Q: What does HSE give for K₃LiPu₂Se₆ (space group No. 12)?
A: The computed least direct gap is 1.35 eV.

Task: estimate the r2SCAN+U+rVV10 result for Tl₃WI₂Br₆ (space group No. 2).
Answer: net magnetic moment 0.0 μB/atom

Task: estimate the r²SCAN result for IrPt₂ (space group No. 164).
Answer: interband ε2 (3 eV) 12 and interband ε2 (5 eV) 4.8

Q: What does r²SCAN give for Hf2MnCo3 (space group R-3m)?
A: The net magnetic moment is 0.9 μB/atom.

Task: estimate the HSE result for TaIrS₄ (space group No. 31).
Answer: computed band gap 1.0 eV

Q: What does r2SCAN+rVV10 give for Rb₃U₃GeSe₈ (space group No. 166)?
A: The net magnetic moment is 0.5 μB/atom.

Task: estimate the r²SCAN result for V₂MoRu (space group No. 123).
Answer: interband ε2 (3 eV) 29 and interband ε2 (5 eV) 12

Task: estimate the r²SCAN result for IrAuB (space group Fddd).
Answer: states at the Fermi level per eV per atom of its element (Ir 5d) 0.26, states at the Fermi level per eV per atom of its element (Au 5d) 0.057 and states at the Fermi level per eV per atom of its element (B 2p) 0.13

Q: What does r2SCAN+U+rVV10 give for TlCu₂RuCl₈ (space group No. 2)?
A: The formation energy is -0.8 eV/atom.

Q: What does r²SCAN give for MnPd₄Ag₃ (space group No. 139)?
A: The formation energy is -0.2 eV/atom.

Q: What does r²SCAN give for Ta2NiZn3 (space group P63/mmc)?
A: The elastic constant (C11) is 317 GPa, the elastic constant (C12) is 115 GPa, the elastic constant (C13) is 118 GPa, the elastic constant (C33) is 302 GPa and the elastic constant (C44) is 110 GPa.

Q: What does r2SCAN+U give for FeCrIrO₆ (space group No. 163)?
A: The net magnetic moment is 0.6 μB/atom.

Task: estimate the r²SCAN result for AuHf₄S₈ (space group No. 216).
Answer: nearest neighbours (Au–S) 2.43 Å and nearest neighbours (Hf–S) 2.54 Å

Task: estimate the r²SCAN result for PrAuIn (space group No. 189).
Answer: bulk modulus 83 GPa

Q: What does r2SCAN+rVV10 give for Sr2ZnO2IBr (space group I4mm)?
A: The electron density of states mass is 0.41 m_e, the effective density of conduction states at 300 K is 6.5e+18 per cm³, the distance to the next conduction band is 1.29 eV, the hole mass is 0.75 m_e, the hole density of states mass is 1.8 m_e and the effective density of valence states at 300 K is 5.9e+19 per cm³.

Task: estimate the r²SCAN result for Ti2Co2Sn (space group R-3m).
Answer: interband ε2 (0.5 eV) 16, interband ε2 (0.75 eV) 14, interband ε2 (1 eV) 17, interband ε2 (1.25 eV) 23, interband ε2 (1.5 eV) 23 and interband ε2 (2 eV) 25

Task: estimate the r2SCAN+rVV10 result for Y₆SnSi₂Te₃ (space group No. 12).
Answer: colour CIELAB (L*) 66, colour CIELAB (a*) 1, colour CIELAB (b*) 3 and colour CIELAB (C*) 3

Q: What does r²SCAN give for Ba₃Er₄O₉ (space group No. 155)?
A: The bulk over shear modulus is 2.09, the longitudinal sound speed is 4.99 km/s, the transverse sound speed is 2.69 km/s, the mean sound speed is 3.01 km/s, the Debye temperature is 351 K and the minimum lattice thermal conductivity is 0.89 W/(m K).

Task: estimate the r2SCAN+U+rVV10 result for V₂BrCl₃ (space group No. 12).
Answer: electron mass within layers 2.1 m_e, electron density of states mass 9.2 m_e, effective density of conduction states at 300 K 7.1e+20 per cm³, distance to the next conduction band of its spin 0.02 eV, hole mass 6.1 m_e and hole mass within layers 4.1 m_e

Task: estimate the r2SCAN+rVV10 result for Sr₂CdAsP (space group No. 36).
Answer: mean electron effective mass 0.18 m_e

Task: estimate the r²SCAN result for Hf₅Fe₄Ru (space group No. 123).
Answer: shear modulus 88.8 GPa, Young's modulus 226 GPa, Poisson ratio 0.27, density 12.8 g/cm³, hydrostatic bulk modulus 167 GPa and universal anisotropy index 0.38

Task: estimate the r2SCAN shifted to the HSE06 gap result for Ti₄SnO₁₀ (space group No. 2).
Answer: refractive index at 589 nm (at 49° from b) 2.33, refractive index at 589 nm (at 39° from a) 2.37 and refractive index at 589 nm (at 19° from c) 2.53

Task: estimate the r2SCAN+rVV10 result for Y₃Bi₂Sb (space group No. 164).
Answer: interband ε2 (0.5 eV) 4.5, interband ε2 (0.75 eV) 0.83, interband ε2 (1 eV) 8.6, interband ε2 (1.25 eV) 15, interband ε2 (1.5 eV) 14 and interband ε2 (2 eV) 13

Q: What does r²SCAN give for LaYPd₄ (space group No. 63)?
A: The states at the Fermi level is 0.28 per eV per atom.